Computed values

1. Ru (0001), bare, reaction [C11H26NSi]* + Hf(NMe2)4 → NMe2* + [C11H26NSi]Hf(NMe2)3* (Hf(NMe2)4 = tetrakis(dimethylamido)hafnium) at a full inhibitor layer of (dimethylamino)dimethyl(octyl)silane (bound by SiMe2(nOct)(NMe2) → SiC12H28N* + ½ H2; 1.9 per nm²), less one molecule per cell,, A = 1.57 nm², P = 10 Pa: transition-state theory on r²SCAN+rVV10 (remark: not checked against measurements; from a constrained structure, not a true saddle; the reference layer relaxed to a lower form; with estimated vibrations) log10 A (s⁻¹), reaction from the adsorbed state, 250 °C 8.6, decadic logarithm of the rate coefficient in s⁻¹ for reaction out of the adsorbed state at 250 °C -15.6
2. (2×1)-O/W(110) with 1/2 ML of O at 3-fold sites, reaction HfCl4 → HfCl3* + Cl* at a full inhibitor layer of aniline (bound by aniline → C6H6N* + ½ H2; 3.5 per nm²), A = 1.70 nm², P = 10 Pa: transition-state theory on r²SCAN+rVV10 (remark: not checked against measurements; the top may be a constrained point on the way into the layer; with estimated vibrations) log10 A (s⁻¹), reaction from the adsorbed state, 250 °C 12.4, decadic logarithm of the rate coefficient in s⁻¹ for reaction out of the adsorbed state at 250 °C -1.2